r2SCAN ΔSCF on HSE06 geometries predicts that an As atom (bonded to 1 Ga at 2.45 Å, 1 Al at 2.66 Å and 1 In at 2.67 Å; 1.6 Å from the defect's centre; 0.7 Å into the In0.5Ga0.5As from the interface) at an As dangling bond (backed by one Al, one Ga and one In) with added F (charge -1; spin moment 1 μB; 0.3 Å into the In0.5Ga0.5As from the interface) in a stack of Al2O3 on In0.5Ga0.5As(001) (As-term.) (remark: atoms' shifts narrowly missed their lab check; one small model of the interface; the alloy is an ordered stand-in; the mean of any spin-split line; the passivant doesn't stay bonded at the defect; the defect has rebonded away from its first site) has a core-level As 3d binding-energy shift (relative to the mean line inside the In0.5Ga0.5As without the defect) of -0.72 eV. LAK on r2SCAN geometries predicts that a Ga atom (bonded to 4 O; 3.83 Å from the defect) at an O vacancy holding one H (charge -1; as H on metal; the missing O was bonded to 1 Ga and 2 Zn; nearest metals Zn at 1.2 Å, Zn at 1.8 Å, Ga at 1.9 Å, Zn at 3.3 Å and Ga at 3.8 Å) in reduced-density amorphous InGaZnO4 (ρ = 5.53 g cm⁻³) (remark: such values missed their lab check; a learned potential made the glass; it may ionize in a larger cell; metals trap two of the electrons, and in HSE06 such forms are almost never as stable as charge +1) has a quadrupole coupling C_Q of ⁷¹Ga of -10.4 MHz.